Calculated properties

PdSnSb [F-43m, cubic] / sX-LDA / theoretical band gap 0.00 eV
In3GaP3As [Cm], +2.4% biaxial strain in the (001) plane / r²SCAN / strain energy 10.23 meV atom⁻¹ / avg. in-plane stress (+ = tension) 2.677 GPa
LuLaO2 [R-3m] / GGA-PBEsol / c33 219.2 GPa / c44 107.5 GPa / orientationally averaged unscreened plasma frequency 3.740 eV / ab-plane unscreened plasma frequency 4.298 eV / Drude plasma frequency for light polarized along c 2.239 eV / bulk resistivity × MFP, directional mean 21.92 10⁻¹⁶ Ω m²
Si2CGe [P-4m2, tetragonal] / LDA / theoretical band gap 0.00 eV